Within RPBE//r2SCAN+rVV10, the reaction AsH2C(CH3)3(g) → AsHC(CH3)3* + H* (dissociative adsorption) at the two atoms of one dimer (bare Ge and bare Ge) on otherwise H-terminated Si(001)-(2×1) (periodic surface cell, 2.36 nm²) (remark: not checked against measurements) is found to have an adsorption energy before reaction, E(adsorbed) − E(separated) of -0.29 eV and an E(product) − E(separated reactants) of -0.95 eV.

The reaction MoCl5 → MoCl4* + Cl* at a full inhibitor layer of 1-octanethiol (bound by OctSH + OH* → C8H17S* + H2O; 4.5 per nm²), less one molecule per cell, on amorphous Al2O3 with 7.2 OH/nm² (simulation cell cross-section 1.11 nm²) was studied in rev-vdW-DF2//r2SCAN+rVV10 (remark: not checked against measurements; a product has no bond to the surface, and might desorb; a surface atom is drawn up, over an unknown barrier; one patch of a glass that a learned potential made; the slab has a lower form), where its reaction energy before product desorption, relative to the separated reactants equals -0.36 eV.

Within r2SCAN+rVV10, the reaction Ga(acac)* + 2 F* → Ga vacancy + GaF2(acac)(g) at a top Ga atom (originally bonded to 6 F) on GaF3(01-12) at its sixfold site (2.01 nm² cell) (remark: not checked against measurements) is found to have a desorption energy of the etching product of 4.81 eV.

Li substituting for W at the unstable stacking fault for 1/2[1-11] slip on (110) in cubic tungsten (W) (space group Im-3m) was studied in DFT-r2SCAN (remark: not checked against measurements; the reference site may not be converged), where its segregation energy at the site closest to the fault plane (negative = bound) equals -0.645 eV and its Δγ per 1% of sites (dilute random solution estimate) equals -30.3 mJ/m².

Within DFT-r2SCAN, an In atom (bonded to 5 O; 3.43 Å from the defect) at interstitial H (charge -1; as H on metal; nearest metals Zn at 1.7 Å, Ga at 1.7 Å, Ga at 3.1 Å, In at 3.4 Å and In at 3.4 Å) in amorphous InGaZnO4 (remark: such values missed their lab check, which had only other elements; a learned potential made the glass; usually not the lowest form at this charge; includes a lasting rearrangement of the glass) is found to have a ¹¹⁵In NMR quadrupolar coupling parameter C_Q of 250 MHz and an electric field gradient asymmetry parameter of 0.44.

The reaction Sn(acac)2* + F* + Hacac(g) → Sn(acac)3* + HF(g) at a top Sn atom (originally bonded to 5 O and 1 F) on fluorinated (110) face of rutile-phase SnO2 carrying 9.3 fluorine atoms per square nanometer (1.29 nm^2 surface supercell) was studied in HSE06-D3(BJ)//r2SCAN+rVV10 (remark: not checked against measurements; a state may be metastable; crowded by its periodic images; sensitive to the slab's thickness), where its energy change on ligand uptake equals 0.80 eV.

the aqueous-phase scission of the Si-C linkage by HF with H3O⁺ in the Si(OH)3-CH3 cluster representing a low-κ organosilicate dielectric (associative mechanism, 3 additional explicit waters, preformed etchant complex at 1 mol/L) was studied in PBE0-D3(BJ)/SMD//B3LYP-D4 (remark: this method missed its lab check; the change with temperature is unreliable), where its log10 of the pseudo-first-order Eyring rate constant per bond in s⁻¹ at 80 °C and 1 mol/L preassociated etchant equals -11.7.

Within LAK + Boltzmann transport with a constant relaxation time, β-LiPb (space group Pm-3m) (DFT-r2SCAN optimised crystal structure) (remark: the same calculation in r2SCAN missed its lab check on Hall coefficients for a constant mean free path; the lattice has imaginary phonons at 295 K in one or more functionals) is found to have an initial slope dρ_H/dB of the ordinary Hall resistivity at 295 K (negative if electron-like) of -0.089 ×10⁻¹⁰ m³/C.

trimethylindium (TMI) on pristine TiN(100) (intact molecule, surface coverage 0.86 nm^-2) was studied in rev-vdW-DF2, where its shortest In_ads–N_surf bond distance equals 2.38 Å.

An O atom (bonded to 1 In and 3 Zn; 3.02 Å from the defect) at interstitial H (charge -1; as H on metal; nearest metals Zn at 1.7 Å, In at 1.9 Å, Zn at 2.5 Å, In at 2.9 Å and Zn at 3.2 Å) in a-InGaZnO (In:Ga:Zn = 1:1:4) was studied in DFT-r2SCAN (remark: not checked against measurements; a learned potential made the glass; usually not the lowest form at this charge; without the cell's charged background, about 0.2 eV higher per unit of positive charge; with the core hole its sign may differ), where its initial-state O 1s core-level shift (CLS) from the mean O binding energy in the defect-free film equals -0.03 eV and its initial-state O 1s core-level shift (CLS) from the same atom's binding energy in the pristine structure equals -0.30 eV.

the gas-phase reaction MoOF4 + C6H5OH → MoO(OC6H5)F3 + HF (second reactant: a molecular model of a phenolic hydroxyl; surface modeled: an oxidised carbon mask, or a resist) was studied in r2SCAN-D4//ωB97X-D3(BJ) (remark: not checked against measurements), where its enthalpy of activation at 298 K (singlet pathway, from separated reactants) equals 10.4 kJ/mol.

Within DD-PBE0 on HSE06 geometries, Cr on Si's site in alpha-quartz SiO2 (space group P3221) (charge -1, spin 3/2, about C2 symmetry, nucleus: Si with 4 O at 1.57 to 1.63 Å, 3.2 Å from the atom with the most spin, mean of 2 alike) (remark: the isotropic part lacks core polarization) is found to have a ²⁹Si Fermi contact term of -7.39 MHz and a silicon-29 dipolar hyperfine coupling constant (A∥ − A_iso)/2 of -0.73 MHz.

Within HSE06 (partly with r2SCAN force constants) + T-matrix and Boltzmann transport, an Al atom occupying an In lattice site (Al_In) in c-indium oxide (1 × 10²⁰ cm⁻³ neutral defects on S6 indium sites) (remark: the same calculation in r2SCAN missed its lab check) is found to have an average phonon-defect scattering rate at 0.5 THz due to force-constant changes only of 0.0038 ns⁻¹, an average phonon-defect scattering rate at 1 THz due to force-constant changes only of 0.059 ns⁻¹, an average phonon-defect scattering rate at 1.5 THz due to force-constant changes only of 0.33 ns⁻¹, an average phonon-defect scattering rate at 2 THz due to force-constant changes only of 1.2 ns⁻¹, an average phonon-defect scattering rate at 3 THz due to force-constant changes only of 13 ns⁻¹ and an average phonon-defect scattering rate at 4 THz due to force-constant changes only of 18 ns⁻¹.

An isolated 4.93 nm thick (0001) slab of hexagonal molybdenum phosphide (MoP) (space group P-6m2) (thickness 31 atomic layers, two Mo-terminated surfaces, T = 300 K, I ∥ [1-100]) was studied in DFT-r2SCAN (remark: not checked against measurements), where its G_ball/W (ΔEF = -0.2 eV) equals 36.1 G₀/nm, its G_ball/W (ΔEF = -0.1 eV) equals 37.1 G₀/nm, its G_ball/W (ΔEF = +0.1 eV) equals 34.8 G₀/nm and its G_ball/W (ΔEF = +0.2 eV) equals 34.4 G₀/nm.

An ordered monolayer of the carboxylic acid C5H10O2 (R-COOH → RCOO* + ½ H2, R = butyl) on (0001) face of bare ruthenium (grafting density 5.29 molecules/nm², 1 per simulation cell) was studied in optB88-vdW on rev-vdW-DF2 geometries (remark: this kind of calculation missed its lab check; such changes were mostly too negative; noisy by about 0.05 eV), where its overlayer-induced change in work function ΔW equals -1.80 eV.

Within r2SCAN + spin-orbit coupling + Boltzmann transport with a constant mean free path, orthorhombic LiLaGe2 (space group Pnma) (after r2SCAN structural relaxation, unit cell with b < a < c) (remark: not checked against measurements) is found to have an orbital contribution to the transverse MR ratio (3-axis avg., B·λ = 100 T·nm) of 2.6 %, an orbital contribution to the transverse MR ratio (3-axis avg., B·λ = 1000 T·nm) of 72 %, a three-axis-averaged longitudinal orbital magnetoresistance at Bλ = 100 T·nm of 0.68 % and a three-axis-averaged longitudinal orbital magnetoresistance at Bλ = 1000 T·nm of 15 %.

Within RPBE//r2SCAN+rVV10, the reaction SiHCl3(g) → SiCl3* + H* (dissociative adsorption) at the two atoms of the upper terrace's last dimer (bare Si and bare Si) on otherwise H-saturated Si(001)(2×1) containing rebonded SB steps (periodic surface cell, 4.73 nm²) (remark: not checked against measurements) is found to have an adsorption energy before reaction, E(adsorbed) − E(separated) of 0.25 eV and an E(product) − E(separated reactants) of -1.65 eV.

The reaction MoO2Cl2 → MoOCl2* + O* (dissociative adsorption) on adsorbate-free Pt(111) (periodic surface cell, 1.07 nm²) was studied in rev-vdW-DF2//r2SCAN+rVV10 (remark: not checked against measurements; its electronic state is in doubt; other bonds change too), where its E(product) − E(separated reactants) equals -0.40 eV.

a regular Si-O bond near the interface of SiO2 on Si(001) (0.7 Å into the amorphous SiO2 from interface 1, total charge 0, reaction: among the atoms of Si-O + H2, a step that breaks H-H and forms Si-H and O-H) was studied in HISS + transition-state theory with a kT/h prefactor (remark: one path at one site in one model; a more direct path may be much lower; not checked against measurements), where its common logarithm of the forward rate coefficient in s⁻¹, with zero-point correction, at 125 °C equals -18.0, its common logarithm of the forward rate coefficient in s⁻¹, with zero-point correction, at 400 °C equals -5.1, its base-10 logarithm of the reverse rate constant (s⁻¹) including zero-point energy at 125 °C equals 6.2 and its base-10 logarithm of the reverse rate constant (s⁻¹) including zero-point energy at 400 °C equals 9.2.

C in place of one Ru atom 4.3 Å below the Al-terminated RuAl(100) surface (C relaxes off the site) was studied in RPBE on rescaled rev-vdW-DF2 geometries (remark: the same calculation in rev-vdW-DF2 missed its lab check on pure metals), where its substitution energy E_subst with CH4 gas minus 2 H2 as the C source and solid Ru as the Ru sink equals 4.16 eV.

the gas-phase dissociative ionization e⁻ + Ta(NtBu)H3 → Ta(NtBu)H2 + H⁺ + 2 e⁻ was studied in ωB97M-V//ωB97X-D3(BJ) (remark: not checked against measurements), where its thermodynamic threshold (T = 0 K) equals 16.87 eV.

Interstitial H in 2H-WS2 (space group P63/mmc) (2H polytype, at the measured lattice, charge -1, atom: W with 6 S at 2.37 to 2.71 Å, 4.2 Å from the defect) was studied in r2SCAN ΔSCF (remark: such values missed their lab check, which had only other elements), where its W 4f binding energy shift with respect to the pristine bulk equals -1.06 eV, its W 4f initial-state CLS vs. defect-free bulk equals -0.90 eV and its screening contribution to the W 4f binding-energy shift with respect to the pristine crystal equals -0.16 eV.

substitutional Cl on the O site in amorphous In-Zn-O (In:Zn = 2:1) (O site with original O–In bond lengths of 2.07, 2.15, 2.23 and 2.52 Å, EF at the CBM, referenced to ½Cl2 and ½O2) was studied in HISS (remark: a learned potential made the glass; not checked against measurements; one site in one model; the ion has left its site, so it's more like an interstitial near a neutral vacancy; includes a lasting rearrangement of the glass), where its charged-state formation energy (q = -1) equals 2.73 eV.

An O atom (neighbours Ga at 1.82 Å (which has 4 O), Ga at 1.84 Å (3 O), Zn at 2.03 Å (4 O); 2.61 Å from the defect) at an O vacancy (charge +1; the missing O was bonded to 2 Ga and 1 Zn; nearest metals Zn at 1.5 Å, Ga at 1.8 Å, Ga at 3.0 Å, Ga at 3.1 Å and Ga at 3.3 Å) in a-GaZnO (Ga:Zn = 1:1) was studied in HSE06 on r2SCAN geometries (remark: not checked against measurements; a learned potential made the glass; this form is never the stable one in HSE06), where its oxygen-17 isotropic hyperfine coupling (HFC) equals -48.9 MHz, its smallest-magnitude principal value of the ¹⁷O hyperfine tensor equals -35.1 MHz, its principal ¹⁷O hyperfine coupling constant of intermediate magnitude equals -35.7 MHz and its ¹⁷O hyperfine coupling Azz (largest-magnitude principal value) equals -75.8 MHz.

Within DFT-HSE06, wurtzite Al0.75Sc0.25N with Hf on 8.33% of the cation sites and C on 8.33% of the anion sites (unstressed, disorder represented by a single Al32Sc12Hf4C4N44 quasirandom cell) (remark: the same calculation in r2SCAN+rVV10 missed its lab check) is found to have a kt² of 18.0 %.

Within LAK with a full core hole on r2SCAN geometries, an O atom (neighbours Zn at 2.05 Å (which has 4 O), In at 2.14 Å (5 O), In at 2.17 Å (6 O), In at 2.27 Å (5 O); 2.54 Å from the defect) at an O vacancy (charge 0; the missing O was bonded to 3 In and 1 Zn; nearest metals In at 1.7 Å, In at 2.1 Å, Zn at 2.4 Å, In at 2.7 Å and Zn at 3.1 Å) in a-InGaZnO (In:Ga:Zn = 4:2:3) (broadened by 1 eV, energy scale aligned to the experimental peak of ZnO) (remark: not checked against measurements; a learned potential made the glass; it may ionize in a larger cell) is found to have a cross section at the 1st of 3 maxima in the O K-edge NEXAFS spectrum of 1.05 Mb, an oxygen K-edge photoabsorption cross section at peak 2 of 3 of 0.56 Mb and a σ_peak (O K-edge XAS, peak 3 of 3) of 0.58 Mb.

Within RPBE//rev-vdW-DF2, bond scission in CH3NH2* yielding CH2NH2* + H* on Si-terminated TiSi(210) (axes chosen so that b < c < a) (remark: not checked against measurements) is found to have a ΔE_rxn (species adsorbed separately) of 0.95 eV.

Within optB88-vdW//rev-vdW-DF2, monoclinic tantalum pentafluoride (TaF5) (space group C2/m) (remark: not checked against measurements; has imaginary modes) is found to have a harmonic formation enthalpy at 298 K relative to solid Ta and gaseous F2 at 1 bar of -3.362 eV per atom.

a stack of Al2SiO5 on GaN(0001) (IF1, GaN(0001) Ga-face/Al2SiO5) was studied in DFT-HSE06 (remark: one small model of the interface; this method missed its lab check), where its VBO (VBM of GaN minus VBM of amorphous Al2SiO5) equals 0.78 eV and its conduction band offset (CBO) of amorphous Al2SiO5 relative to GaN, positive if the amorphous Al2SiO5 CBM is higher equals 1.72 eV.

a homonuclear pair of neutral selenium atoms in isolation (lowest electronic state identified) was studied in scalar-relativistic r2SCAN, where its ε_HOMO(R = 1.2 Å) equals -3.57 eV, its ε_HOMO(R = 1.3 Å) equals -3.77 eV, its ε_HOMO(R = 1.4 Å) equals -4.01 eV, its ε_HOMO(R = 1.5 Å) equals -4.27 eV, its ε_HOMO(R = 1.6 Å) equals -4.54 eV and its ε_HOMO(R = 1.8 Å) equals -5.09 eV.

An Al atom (bonded to 5 O at 1.82 to 1.94 Å; 5.6 Å into the amorphous Al2O3 from the interface) in a stack of Al2O3 (amorphous) on In2O3(001) (bixbyite) was studied in PBEsol ΔSCF on HSE06 geometries (remark: atoms' shifts narrowly missed their lab check; one small model of the interface; the frozen core made Al's shifts 12% off in test molecules), where its Al 2p core-electron binding energy shift (ΔCEBE), with the a-Al2O3 interior average set to zero equals 0.13 eV, its initial-state component of the aluminum 2p chemical shift from the mean peak position inside the amorphous Al2O3 equals 0.09 eV and its screening contribution to the Al 2p binding energy shift relative to the average in the amorphous Al2O3 interior equals 0.04 eV.

electron-impact ion-pair formation from gas-phase CO2 giving CO⁺ and O⁻ was studied in ωB97M-V//ωB97X-D3(BJ) (remark: not checked against measurements), where its thermodynamic threshold (T = 0 K) equals 18.18 eV.